PBE0@PBE run on GaAl₂P₃ (space group I4̄m2), +1.6% uniaxial strain along [001] (remark: doubtful: the k-mesh, or the interpolation on it, may be too coarse) finished: theoretical smallest direct gap = 3.318 eV
GGA-PBEsol run on rock-salt barium monotelluride, +1% biaxial strain in the (110) plane finished: Poisson's ratio (Hill average) = 0.259, longitudinal speed of sound in a polycrystal = 3.221 km/s, transverse speed of sound in a polycrystal = 1.836 km/s, elastic Debye temperature = 174.2 K